Simulation summary

Formula & Symmetry & Method & Highest Gamma-point phonon wavenumber of the calculated cell [1/cm] & Alloy formation enthalpy from the I-42d parent compounds SiS$_{2}$ and SiTe$_{2}$ [meV/atom] \\
\hline
Si2TeS3 & C2 & GGA-PBEsol & 519.9 & 26.91 \\